Simulation summary

## a-InGaZnO4 slab with 6.9 surface OH per nm², reaction O-H* + HfCl4 → O-HfCl3* + HCl at a full inhibitor layer of (dimethylamino)trimethylsilane (bound by SiMe3(NMe2) + H* → SiC3H9* + C2H7N; 3.4 per nm²), 1.16 nm² surface unit cell, gas-phase pressure of 10 Pa
transition-state theory on rev-vdW-DF2//r2SCAN+rVV10 results
remark: not checked against measurements; a product has no bond to the surface, and might desorb; a surface atom is drawn up, over an unknown barrier; from a constrained structure, not a true saddle; one patch of a glass that a learned potential made; the slab has a lower form; the true top may be higher; with estimated vibrations
log10(r_net / s⁻¹) per site at 150 °C, competing reactions neglected: -18.6
log10(r_net / s⁻¹) per site at 250 °C, competing reactions neglected: -15.5
log10(r_net / s⁻¹) per site at 350 °C, competing reactions neglected: -13.3